| Crystal | System | Functional | Remark | Energy difference ΔE with respect to O at the surface adsorption site [eV] |
|---|---|---|---|---|
| subsurface interstitial O under the Si-terminated tetragonal WSi2(112) surface | the most weakly bound atom of an adsorbed layer of 9.7 O atoms/nm² (8 per cell), with the others left on the surface, most stable site up to 2.15 Å deep | BEEF-vdW on rescaled rev-vdW-DF2 geometries | the same calculation in rev-vdW-DF2 missed its lab check on pure metals; the layer reconstructs the surface, and other reconstructions may be lower; metastable, as a structure with another adatom moved lies lower | 1.80 |
| subsurface interstitial O under the Ni/Si-terminated NiSi(111) surface | axes b < a < c, the most weakly bound atom of an adsorbed layer of 5.2 O atoms/nm² (4 per cell), with the others left on the surface, most stable site 2.15 to 4.3 Å deep | BEEF-vdW on rescaled rev-vdW-DF2 geometries | the same calculation in rev-vdW-DF2 missed its lab check on pure metals; the layer reconstructs the surface, and other reconstructions may be lower | 2.57 |